When HCO adsorbed on Ru(10-11) is calculated with rev-vdW-DF2, the nearest-neighbour C_ads–Ru_surf distance is 2.08 Å, the nearest-neighbour O_ads–Ru_surf distance is 2.09 Å, the d_C–H of the adsorbed species is 1.11 Å and the d_C–O of the adsorbed species is 1.38 Å.